First-principles data

Compound, Symmetry, Case, Theory, Electron affinity [eV]
CdZnSe2, P3m1, "(10-12) surface, ending in half a plane of Se over CdSe, from the bulk band edges", HSE, 4.71
CdZn7Se8, F-43m, "(100) surface, ending in half a plane of Zn over 4 Se, from the bulk band edges", r²SCAN, 3.93